Calculated properties

Co4IrRu2(11-20) surface (#160), film thickness 3.9 Å; vdW-DF-C09; work function 4.32 eV
Ni2PdCo2(10-11) surface (#166), film thickness 4.4 Å; DFT (r2SCAN); work function 4.55 eV